First-principles data

O/Cu(100) with 3.9 O atoms nm⁻² adsorbed on the originally clean surface, reaction 1/2 O2(g) → O(surface), 1.01 nm^2 surface supercell / r²SCAN+rVV10 (remark: this method missed its lab check) / mean ΔE_rxn from zero up to this coverage -2.33 eV / average reaction energy from 1.0 per nm² to this coverage -2.33 eV
initially bare GaN(10-10), after adsorbing 2.0 HF per nm², reaction HF(g) → HF(surface, split or whole), 0.99 nm² cell / HSE06//r²SCAN+rVV10 (remark: not checked against measurements) / mean ΔE_rxn from zero up to this coverage -2.84 eV / average reaction energy from 1.0 per nm² to this coverage -3.05 eV
initially bare Si0.5Ge0.5(100), with buckled dimers (p(2×2)), after adsorbing 8.2 Br per nm², reaction 1/2 Br2(g) → Br(surface), 1.23 nm^2 surface supercell / RPBE//r²SCAN+rVV10 (remark: r2SCAN+rVV10 missed its lab check on metals; a rebuilt layer, which a real surface needn't reach; one random arrangement of the alloy) / mean ΔE_rxn from zero up to this coverage -1.35 eV / average reaction energy from 6.5 per nm² to this coverage -0.22 eV
AlN(0001), with NH2 on three in four of the top Al atoms and NH3 on the rest, after replacing 3.0 NH2 per nm² by Cl, reaction NH2(surface) + HCl(g) → Cl(surface) + NH3(g), 1.00 nm² cell / HSE06//r²SCAN+rVV10 (remark: not checked against measurements; the polar slab has an unscreened field) / mean ΔE_rxn from zero up to this coverage -1.00 eV / average reaction energy from 1.0 per nm² to this coverage -0.94 eV
hydroxylated α-cristobalite SiO2(101) (4.9 single silanols/nm²) after adsorption of 1.2 HF/nm², reaction HF(g) → HF(surface, split or whole), 1.63 nm^2 surface supercell / RPA@PBEsol//r²SCAN+rVV10 (remark: not checked against measurements) / mean ΔE_rxn from zero up to this coverage -0.93 eV
surface obtained from bare a-InGaZnO4 by exchanging 0.9 O per nm² for 2 Cl apiece, reaction O(surface) + Cl2(g) → 2 Cl(surface) + 1/2 O2(g), 1.16 nm^2 surface supercell / r²SCAN+rVV10 (remark: not checked against measurements; one patch of a glass that a learned potential made) / mean ΔE_rxn from zero up to this coverage -2.49 eV
hydroxylated monoclinic ZrO2(-111), with 4.5 bridging OH per nm², after replacing 1.5 OH per nm² by Cl, reaction OH(surface) + 1/2 Cl2(g) → Cl(surface) + 1/2 O2(g) + 1/2 H2(g), 1.33 nm^2 surface supercell / RPBE//r²SCAN+rVV10 (remark: not checked against measurements) / mean ΔE_rxn from zero up to this coverage 0.94 eV
hydroxylated anatase TiO2(001), with 4.7 terminal OH per nm², after replacing 0.8 OH per nm² by F, reaction OH(surface) + HF(g) → F(surface) + H2O(g), 1.28 nm^2 surface supercell / HSE06//r²SCAN+rVV10 (remark: not checked against measurements) / mean ΔE_rxn from zero up to this coverage -0.48 eV
TiN(100) surface carrying 1.4 adsorbed oxygen atoms per nm², with no adsorbates beforehand, reaction O(g) → O(surface), 0.71 nm^2 surface supercell / RPBE//r²SCAN+rVV10 (remark: not checked against measurements; a rebuilt layer, which a real surface needn't reach) / mean ΔE_rxn from zero up to this coverage -5.79 eV
H/Ir(100) with 13.6 H atoms nm⁻² adsorbed on the originally clean surface, reaction H(g) → H(surface), 1.18 nm^2 surface supercell / r²SCAN+rVV10 (remark: this method missed its lab check) / mean ΔE_rxn from zero up to this coverage -3.16 eV
rearranged F-containing amorphous HfO2 after replacement of 3.3 O/nm² with 2 F each, reaction O(surface) + F2(g) → 2 F(surface) + 1/2 O2(g), 1.20 nm^2 surface supercell / HSE06//r²SCAN+rVV10 (remark: not checked against measurements; a rebuilt layer, which a real surface needn't reach; one patch of a glass that a learned potential made; the slab may be too thin) / mean ΔE_rxn from zero up to this coverage -4.60 eV
initially clean bixbyite In2O3(111) with 5.1 O atoms per nm² each replaced by 2 Br, reaction O(surface) + Br2(g) → 2 Br(surface) + 1/2 O2(g), 1.78 nm^2 surface supercell / RPBE//r²SCAN+rVV10 (remark: not checked against measurements; a rebuilt layer, which a real surface needn't reach) / mean ΔE_rxn from zero up to this coverage -0.05 eV
NiAl(110) surface carrying 26.0 adsorbed oxygen atoms per nm², with no adsorbates beforehand, reaction 1/2 O2(g) → O(surface), 0.92 nm^2 surface supercell / RPBE//r²SCAN+rVV10 (remark: r2SCAN+rVV10 missed its lab check; a rebuilt layer, which a real surface needn't reach) / mean ΔE_rxn from zero up to this coverage -3.38 eV / average reaction energy from 17.3 per nm² to this coverage -3.12 eV
Si(111):H, one H on each top Si atom, after substituting I for 5.2 H per nm², reaction H(surface) + 1/2 I2(g) → I(surface) + 1/2 H2(g), 1.15 nm^2 surface supercell / rev-vdW-DF2//r²SCAN+rVV10 (remark: r2SCAN+rVV10 missed its lab check on metals) / mean ΔE_rxn from zero up to this coverage -0.85 eV
monolayer MoS2, after adsorbing 1.4 F per nm², reaction 1/2 F2(g) → F(surface), 1.40 nm² cell / HSE06//r²SCAN+rVV10 (remark: not checked against measurements) / mean ΔE_rxn from zero up to this coverage -0.72 eV
H/Rh(111) with 8.0 H atoms nm⁻² adsorbed on the originally clean surface, reaction H(g) → H(surface), 0.75 nm^2 surface supercell / rev-vdW-DF2//r²SCAN+rVV10 (remark: r2SCAN+rVV10 missed its lab check; its electronic state is in doubt; r2SCAN+rVV10's magnetism here may be an artefact) / mean ΔE_rxn from zero up to this coverage -2.94 eV
restructured amorphous Si3N4 surface bearing NH2 and NH following exchange of 0.9 NH2 per nm² for bromine, reaction NH2(surface) + 1/2 Br2(g) → Br(surface) + 1/2 N2(g) + H2(g), 1.16 nm^2 surface supercell / rev-vdW-DF2//r²SCAN+rVV10 (remark: not checked against measurements; its edge-sharing tetrahedra may be unusually reactive; one patch of a glass that a learned potential made) / mean ΔE_rxn from zero up to this coverage -0.09 eV
S/Mo(100) with 5.1 S atoms nm⁻² adsorbed on the originally clean surface, reaction 1/2 S2(g) → S(surface), 0.79 nm^2 surface supercell / rev-vdW-DF2//r²SCAN+rVV10 (remark: r2SCAN+rVV10 missed its lab check; r2SCAN+rVV10's magnetism here may be an artefact) / mean ΔE_rxn from zero up to this coverage -4.30 eV / average reaction energy from 2.5 per nm² to this coverage -4.24 eV
originally bare (010) face of alpha-MoO3 with 0.8 oxygen atoms removed per square nanometer and 2 F put in place of each, reaction O(surface) + 2 HF(g) → 2 F(surface) + H2O(g), 1.29 nm^2 surface supercell / rev-vdW-DF2//r²SCAN+rVV10 (remark: not checked against measurements; the slab may be too thin) / mean ΔE_rxn from zero up to this coverage 0.14 eV
initially bare RuAl(110), after adsorbing 23.9 F per nm², reaction HF(g) → F(surface) + 1/2 H2(g), 1.00 nm² cell / r²SCAN+rVV10 (remark: this method missed its lab check; a rebuilt layer, which a real surface needn't reach; r2SCAN+rVV10's magnetism here may be an artefact) / mean ΔE_rxn from zero up to this coverage -1.44 eV
S/Ru(0001) with 15.9 S atoms nm⁻² adsorbed on the originally clean surface, reaction S(g) → S(surface), 0.76 nm^2 surface supercell / rev-vdW-DF2//r²SCAN+rVV10 (remark: r2SCAN+rVV10 missed its lab check; a rebuilt layer, which a real surface needn't reach) / mean ΔE_rxn from zero up to this coverage -4.42 eV
originally bare (0001) face of alpha-Al2O3 with 2.9 oxygen atoms removed per square nanometer and 2 Cl put in place of each, reaction O(surface) + Cl2(g) → 2 Cl(surface) + 1/2 O2(g), 1.37 nm^2 surface supercell / RPBE//r²SCAN+rVV10 (remark: not checked against measurements) / mean ΔE_rxn from zero up to this coverage -0.87 eV
S/Al(110) with 4.4 S atoms nm⁻² adsorbed on the originally clean surface, reaction 1/2 S2(g) → S(surface), 0.90 nm^2 surface supercell / RPBE//r²SCAN+rVV10 (remark: r2SCAN+rVV10 missed its lab check; a rebuilt layer, which a real surface needn't reach) / mean ΔE_rxn from zero up to this coverage -2.19 eV / average reaction energy from 2.2 per nm² to this coverage -2.35 eV
(010) surface of NiSi (indexed in Pnma with b as the shortest axis), initially clean, following adsorption of 28.3 hydrogen atoms per nm², reaction 1/2 H2(g) → H(surface), 1.13 nm^2 surface supercell / RPBE//r²SCAN+rVV10 (remark: not checked against measurements; a rebuilt layer, which a real surface needn't reach; the starting surface has a lower form) / mean ΔE_rxn from zero up to this coverage 0.04 eV / average reaction energy from 21.3 per nm² to this coverage 0.23 eV
initially bare CoSi2(111), ending in a Si-Co-Si trilayer, after adsorbing 12.8 H per nm², reaction 1/2 H2(g) → H(surface), 1.10 nm^2 surface supercell / rev-vdW-DF2//r²SCAN+rVV10 (remark: not checked against measurements) / mean ΔE_rxn from zero up to this coverage -0.31 eV / average reaction energy from 8.2 per nm² to this coverage -0.17 eV
initially bare GaAs(110), after adsorbing 3.0 Cl per nm², reaction Cl(g) → Cl(surface), 1.35 nm² cell / HSE06//r²SCAN+rVV10 (remark: r2SCAN+rVV10 missed its lab check on metals; a rebuilt layer, which a real surface needn't reach) / mean ΔE_rxn from zero up to this coverage -2.91 eV
HBr/MgO(100) (11.4 molecules nm⁻² adsorbed on the clean surface), reaction HBr(g) → HBr(surface, split or whole), 1.41 nm^2 surface supercell / HSE06//r²SCAN+rVV10 (remark: not checked against measurements; a rebuilt layer, which a real surface needn't reach) / mean ΔE_rxn from zero up to this coverage -0.91 eV / average reaction energy from 8.5 per nm² to this coverage -0.22 eV
hydroxylated rutile SnO2(110), with 4.7 terminal OH and 4.7 bridging OH per nm², after replacing 0.8 OH per nm² by Cl, reaction OH(surface) + 1/2 Cl2(g) → Cl(surface) + 1/2 O2(g) + 1/2 H2(g), 1.29 nm^2 surface supercell / rev-vdW-DF2//r²SCAN+rVV10 (remark: not checked against measurements; sensitive to the slab's thickness) / mean ΔE_rxn from zero up to this coverage 1.21 eV
initially bare Ni(111), after adsorbing 1.6 S per nm², reaction S(g) → S(surface), 0.62 nm² cell / rev-vdW-DF2//r²SCAN+rVV10 (remark: r2SCAN+rVV10 missed its lab check; its electronic state is in doubt) / mean ΔE_rxn from zero up to this coverage -5.27 eV
rearranged form of bare C54-TiSi2(001), after adsorbing 3.8 Cl per nm², reaction HCl(g) → Cl(surface) + 1/2 H2(g), 1.57 nm^2 surface supercell / r²SCAN+rVV10 (remark: not checked against measurements; a rebuilt layer, which a real surface needn't reach) / mean ΔE_rxn from zero up to this coverage -1.83 eV